Hg(BF4)F (C2/c) by r2SCAN => average volume per atom 14.9 Å3/atom
HfSnGeS6 (P312) by r2SCAN+rVV10 => average volume per atom 22.3 Å3/atom